Calculated properties

r²SCAN predicts that chalcopyrite BeGeAs2 has a theoretical density of 4.86 g/cc, a decomposition energy (negative if stable) of -66 meV/atom and a cohesion energy of 3.60 eV/atom.
r²SCAN gives the molybdenum iron carbide Mo2Fe21C6 in Fm-3m a ΔEf of 0.1 eV/atom.
r2SCAN+rVV10 gives a (110) slab of lithium hafnium selenide Li5Hf3Se8 in P4332 (remark: perhaps lowered by a distortion) an E_surf of 0.7 J/m².
r2SCAN+DMFT at 600 K with a fixed double counting gives MnCo3Ga2 in Cmmm a share of the density of states projected onto magnetic ions at the poorer gap edge in dynamical mean-field theory (0 if there is no gap or a wide band sets it) of 0.00 %.